Calculated properties

compound, symmetry, case, functional, remark, result, measured
B2AsSb, R3m, -, PBE+D4, -, computed Eg^dir 1.460 eV, -
GaAl2As3, -, "(010) film, about 12 Å thick ({110} on the underlying cubic axes), with P for the outermost As", HSE06@PBE, -, computed E_gap 1.70 eV, -
Sc₃In₂GaN₆, C2/m, -, PBEsol, -, ρ 6.322 g/cm³; mean nearest-neighbour distance 2.212 angstrom; a-axis lattice constant 5.553 angstrom; unit-cell parameter b 9.625 angstrom; lattice parameter c 5.417 angstrom; lattice parameter β (conventional cell) 109.9 deg, -
ordered Ge₀.₃Si₀.₇, P1, "neutral missing silicon atom (site 1 of 7), calculated in a cell of 30 atoms", GFN1-xTB (tight binding), -, computed HOMO-LUMO gap 0.000 eV, -
MgS(10-10) surface, P6₃mc, 3.5 Å thick, PBEsol, -, ionisation energy 4.76 eV, -
HfPtSSe₃, Pm, -, MACE-MPA-0+D3(BJ) (machine-learned potential), -, volume per atom 21.7 Å³/atom, -
PtAu, -, "(110) film, about 12 Å thick ({100} on the underlying cubic axes), with Ag for the outermost Au", PBE, -, computed E_gap 0.00 eV, -
B1 HfC(001) surface, -, 11.5 Å thick, vdW-DF2, doubtful: it includes the strain energy of another functional's geometry, specific surface energy 1.49 J m⁻², "HfC (phase not stated): mean surface energy = 2.13 J/m² (1723 K, multiphase equilibrium)"